anatase titanium dioxide in #141, interstitial Ag diffusion, path: the lowest for long-range travel, charge +2
functional: PBEsol
remark: the supercell may bias an open shell's anisotropy; not checked against measurements
lowest principal value of the saddle's elastic dipole less the ground state's orientation average (positive if it expands the crystal): -5.3 eV
middle principal value of the saddle's elastic dipole less the ground state's orientation average (positive if it expands the crystal): 5.7 eV
highest principal value of the saddle's elastic dipole less the ground state's orientation average (positive if it expands the crystal): 11.7 eV

Ag in Fm-3m, Mn migration by the vacancy mechanism, path: the lowest for long-range travel, on Ag's site, paired with a vacancy of Ag
functional: r2SCAN
remark: a rival form or path lies close; the same calculation in PBEsol missed its lab check
lowest principal value of the saddle's elastic dipole less the ground state's orientation average (positive if it expands the crystal): 0.0 eV
middle principal value of the saddle's elastic dipole less the ground state's orientation average (positive if it expands the crystal): 0.9 eV
highest principal value of the saddle's elastic dipole less the ground state's orientation average (positive if it expands the crystal): 5.5 eV

α-quartz germanium dioxide in #152, interstitial As diffusion, path: the lowest for long-range travel, charge -1
functional: HSE06
remark: a rival form or path lies close; not checked against measurements
lowest principal value of the saddle's elastic dipole less the ground state's orientation average (positive if it expands the crystal): -2.6 eV
middle principal value of the saddle's elastic dipole less the ground state's orientation average (positive if it expands the crystal): -0.6 eV
highest principal value of the saddle's elastic dipole less the ground state's orientation average (positive if it expands the crystal): 10.8 eV

cubic boron arsenide, interstitial Zn diffusion, path: the lowest for long-range travel, charge +2
functional: PBEsol
remark: not checked against measurements
lowest principal value of the saddle's elastic dipole less the ground state's orientation average (positive if it expands the crystal): -3.0 eV
middle principal value of the saddle's elastic dipole less the ground state's orientation average (positive if it expands the crystal): 4.8 eV
highest principal value of the saddle's elastic dipole less the ground state's orientation average (positive if it expands the crystal): 4.8 eV

zinc blende aluminum arsenide in #216, interstitial Ti diffusion, path: the lowest for long-range travel, charge +1
functional: r2SCAN
remark: not checked against measurements
lowest principal value of the saddle's elastic dipole less the ground state's orientation average (positive if it expands the crystal): 2.6 eV
middle principal value of the saddle's elastic dipole less the ground state's orientation average (positive if it expands the crystal): 7.1 eV
highest principal value of the saddle's elastic dipole less the ground state's orientation average (positive if it expands the crystal): 7.1 eV

zinc blende ZnSe in #216, interstitial Na diffusion, path: the lowest for long-range travel, charge +1
functional: HSE06
remark: not checked against measurements
lowest principal value of the saddle's elastic dipole less the ground state's orientation average (positive if it expands the crystal): -2.0 eV
middle principal value of the saddle's elastic dipole less the ground state's orientation average (positive if it expands the crystal): 4.9 eV
highest principal value of the saddle's elastic dipole less the ground state's orientation average (positive if it expands the crystal): 4.9 eV

CaF2 in Fm-3m, In migration by the vacancy mechanism, path: the lowest for long-range travel, on Ca's site, paired with a vacancy of Ca, charge -1
functional: HSE06
remark: not checked against measurements
lowest principal value of the saddle's elastic dipole less the ground state's orientation average (positive if it expands the crystal): 5.0 eV
middle principal value of the saddle's elastic dipole less the ground state's orientation average (positive if it expands the crystal): 13.0 eV
highest principal value of the saddle's elastic dipole less the ground state's orientation average (positive if it expands the crystal): 14.9 eV

cubic scandium oxide, vacancy-mediated F diffusion on the O sublattice, path: the lowest for long-range travel, charge +3
functional: PBEsol
remark: the pair may not be bound; a rival form or path lies close; not checked against measurements
lowest principal value of the saddle's elastic dipole less the ground state's orientation average (positive if it expands the crystal): 0.4 eV
middle principal value of the saddle's elastic dipole less the ground state's orientation average (positive if it expands the crystal): 4.1 eV
highest principal value of the saddle's elastic dipole less the ground state's orientation average (positive if it expands the crystal): 7.0 eV

rutile tin dioxide in #136, interstitial Br diffusion, path: the lowest for long-range travel along one line, charge +1
functional: HSE06
remark: a rival form or path lies close; not checked against measurements
lowest principal value of the saddle's elastic dipole less the ground state's orientation average (positive if it expands the crystal): -16.8 eV
middle principal value of the saddle's elastic dipole less the ground state's orientation average (positive if it expands the crystal): -9.7 eV
highest principal value of the saddle's elastic dipole less the ground state's orientation average (positive if it expands the crystal): 17.6 eV

nickel in #225, vacancy-mediated In diffusion on the Ni sublattice, path: the lowest for long-range travel
functional: PBEsol
remark: the same calculation in RPBE missed its lab check
lowest principal value of the saddle's elastic dipole less the ground state's orientation average (positive if it expands the crystal): -2.2 eV
middle principal value of the saddle's elastic dipole less the ground state's orientation average (positive if it expands the crystal): 0.9 eV
highest principal value of the saddle's elastic dipole less the ground state's orientation average (positive if it expands the crystal): 8.8 eV